First-principles data

reaction MoO2(acac)2* + O* → MoO2(CH3C(O)CC(CH3)O)(acac)* + OH* on Mo(110) precovered with 9.1 O per nm², 1.75 nm² cell, acac: acetylacetonate by r2SCAN+rVV10//rev-vdW-DF2 (remark: the same calculation in rev-vdW-DF2 missed its lab check on clean surfaces' barriers) -> activation energy E$_a$ (reference: reactants adsorbed separately) 1.70 eV
reaction Rh(acac)(cod)* + O* → Rh(acac)* + cyclo[CH(O)CH2CH2CHCHCH2CH2CH]* on Rh(211) precovered with 7.9 O per nm², 1.78 nm² cell, acac: acetylacetonate, cod: 1,5-cyclooctadiene by RPBE//rev-vdW-DF2 (remark: the surface itself rearranges; the layer rearranges into a higher form than its reference, and a lower one may exist; the barrier may be too high, as the path starts above the reactants' lowest state; the barrier may be too low, as DFT didn't follow the whole path; a lower path may have been missed; DFT didn't follow the whole path) -> activation energy E$_a$ (reference: reactants adsorbed separately) 4.84 eV
the reaction ZrF4* + AlI2* → AlFI2* + ZrF3* on Al-terminated D023-ZrAl3(110) by optB88-vdW//rev-vdW-DF2 (remark: the same calculation in rev-vdW-DF2 missed its lab check) -> activation energy E$_a$ (reference: reactants adsorbed separately) 0.83 eV
reaction Ir(C2H4)2(Cp)* + O* → Ir(cyclo[CCHCHCHCH])(C2H4)2* + OH* on Ir(111) precovered with 7.4 O per nm², slab cell with a surface area of 1.61 nm² by rev-vdW-DF2 (remark: this method missed its lab check on clean surfaces' barriers) -> activation energy E$_a$ (reference: reactants adsorbed separately) 0.82 eV